According to r2SCAN+rVV10, the band of the O-H stretch of weakly hydrogen-bonded OH bonded to Si (4 modes per cell) at the reacting site before the step O-MoOCl3* + NH3 → O-MoOCl2(NH2)* + HCl (earlier: MoOCl4 binds at O-H and loses Cl as HCl) on α-cristobalite SiO2(101) with 4.9 single silanols per nm² (1.6 nm² cell) (remark: not checked against measurements) has a per-cell infrared absorption intensity for light polarized normal to the surface of 130 km/mol.